First-principles data

Q: What does PET-OMat-S (machine-learned potential) give for Cu2InAlSe4 (copper indium aluminum selenide) in Fmm2?
A: The atomic volume is 24 Å3/atom.